DFT results

Compound; Symmetry; Case; experimental value; Theory; Remark; Result
AlNi; P4/mmm, #123; -; -; r²SCAN; doubtful: the cell and its end members may not have kept one structure; mixing enthalpy (reference states: Ni and Al, both in space group Fm-3m) -695.1 meV/atom
Ge3C; -; (11-20)-oriented slab, approx. thickness 7 Å, Si instead of the outermost Ge; -; PBE; -; conduction band minimum below the vacuum level 4.46 eV
CoAg; P-6m2; (11-20) surface, 8.0 Å film; -; PBEsol; -; vacuum work function 4.29 eV
NbFeSb; F-43m; Zr substituting for Nb, 1 in 8; -; PBE; -; substitutional energy -0.28 eV
BN; F-43m; (110) surface, 3.8 Å film; BN (cubic, F-43m): electron affinity -0.3 eV; PBEsol; -; conduction band minimum below the vacuum level 5.87 eV
SnSiC2; P3m1; neutral H interstitial, 32-atom cell, from the pure elements; -; PBEsol; -; formation enthalpy 2.01 eV
La3Mg; Pm-3m, #221; (111) surface, 8.7 Å thick film; -; MACE-MPA-0 (machine-learned potential); -; E_surf 0.61 J/m²
TiTaSi4; F222, #22; -; -; PBEsol; -; V/N 14.1 Å³/atom
TiIrO4; Pmmm, #47; nitrogen incorporated on the oxygen sublattice (N_O) (next to 1 Ir and 2 Ti), 1 out of 16; -; PBE; -; "a-axis length 3.090 Å; lattice parameter b 6.466 Å; c-axis lattice parameter 6.546 Å; mean dopant–neighbour distance over the 3 closest atoms 1.996 Å; volumetric strain based on volume per atom 0.342 %"
ordered InAs0.25P0.75; P-43m, #215; -; -; PBE; -; V/N 27.2 Å³/atom
B1 baria; -; (110) surface, 7.8 Å thick film; bulk BaO (NaCl structure, Fm-3m): band gap 3.98 eV (2 K, direct, at X); PBEsol; -; theoretical Eg 1.73 eV
Hf4Al2CN; P-3m1, #164; (11-20) surface, 6.4 Å thick film; -; PBEsol; -; "mean nearest-neighbor separation 2.271 Å; slab thickness between the outermost nuclei 4.779 Å; shortest interatomic distance 2.066 Å"